DFT results

Calculations on the recoil ejection of Cl from the surface of rearranged form of bare monoclinic HfO2(001), then modified (O replaced by 2 Cl: 0.9 per nm²) (kick along the outward normal to the Cl atom, which has 1 Cl-Hf bond to the surface and is outermost, 1.06 nm² cell at 0 K) with r2SCAN molecular dynamics (remark: not checked against measurements; the fragment may still share charge with the slab where its flight was stopped) yield a critical recoil energy of 6.52 eV and an E_th(recoil)/E_removal(frozen atoms) of 1.16.